[r²SCAN+rVV10] K6PdTe2 (potassium palladium telluride) (Immm, #71) (remark: without LO-TO splitting): highest phonon wavenumber at q = 0 (without LO–TO splitting) = 135 cm⁻¹
[r²SCAN, from the optical spectrum] ThSn4Sb5 (thorium tin antimonide) (R-3m, #166): plasma frequency of the Drude term = 3.07 eV
[r²SCAN+rVV10] TaBiBr2F6 (C2, #5): calculated min. direct gap = 3.47 eV
[DFT-PBEsol] LuNbC2 (lutetium niobium carbide) (R-3m, #166): full-QHA αV/3 at 300 K (PBEsol) = 7.2 ppm/°C, fraction of the positive thermal expansion canceled by negative-Grüneisen modes at 300 K (PBEsol) = 0.0 %
[DFT (r2SCAN)] Ac3GaO6 (actinium gallium oxide) (P21/c, #14): hole effective mass in the heaviest direction = 8.84 m₀, vertical energy spacing from the valence band edge to the next band below = 0.00 eV, closest approach in energy of the next band to the lowest conduction band in the vicinity of the CBM = 0.42 eV, minimum splitting between the top two valence bands near the VBM = 0.00 eV, energy separation between the CBM and the opposite-spin conduction band edge = 0.00 eV, magnitude of the exchange splitting of the valence band edge = 0.00 eV
[DFT (r2SCAN)] ZrBeZn (P63/mmc): D_calc = 5.98 g/cm3, energy above the convex hull of competing phases = 53 meV per atom, cohesive energy (E_coh) = 3.91 eV per atom, DOS(EF) = 0.55 per eV per atom
[hybrid DFT (HSE06)] sulvanite-type TaCu3Se4: calculated min. direct gap = 3.02 eV
[hybrid DFT (HSE06)] ThLaN2Br (P3m1, #156): calculated Eg = 2.52 eV
[DFT-PBEsol] Li3Mg2Pd3Ge3 (lithium magnesium palladium germanide) (P3m1, #156), wavelength: 532, thickness: 10: ΔR between polarizations at 532 nm = 8 points
[DFT (r2SCAN)] intermetallic CaPd5 (P6/mmm, #191): D_calc = 8.85 g/cm3, energy above the convex hull of competing phases = 8 meV per atom, cohesive energy (E_coh) = 4.14 eV per atom, DOS(EF) = 0.89 per eV per atom
[DFT (r2SCAN)] NaZnP (sodium zinc phosphide) (P63/mmc, #194): ε∞ = 7.89, lowest optic-mode frequency ω_opt,min = 65 cm⁻¹, max. Gamma-point phonon frequency (incl. LO/TO splitting) = 391 cm⁻¹, vibrational frequency of sodium moving in phase with its own copies = 147 cm⁻¹
[r²SCAN+rVV10] SnGd2O2Cl4 (P4mm, #99): calculated Eg = 1.22 eV
[hybrid DFT (HSE06)] GaCdPS (Cc, #9): ΔHf = -0.56 eV per atom
[DFT (r2SCAN)] intermetallic Pt2CuAu (R-3m, #166): ΔHf = -0.08 eV per atom
[DFT (r2SCAN)] ZrSnTe (P4/nmm): electrical resistivity due to phonon scattering at 300 K in the direction of highest conductivity, calculated with r²SCAN = 26.59 μΩ cm, maximum-to-minimum directional resistivity ratio from the r²SCAN functional = 8.45, electrical resistivity due to phonon scattering at 77 K, calculated with Ziman's formula and the r2SCAN functional = 6.14 μΩ cm, phonon-limited (1/ρ)(dρ/dT) at T = 300 K from r2SCAN = 0.36 % per K, Drude momentum relaxation time at T = 300 K calculated with r²SCAN = 27.9 fs, plasma energy ħω_p (r2SCAN) = 2.16 eV
[r²SCAN+rVV10] LiInTe2 (lithium indium telluride) (R-3m, #166): D_calc = 5.82 g/cm3, energy above the convex hull of competing phases = 86 meV per atom, cohesive energy (E_coh) = 2.98 eV per atom [measured: LiInTe2 (tetragonal, I-42d): density 4.87 g/cm³]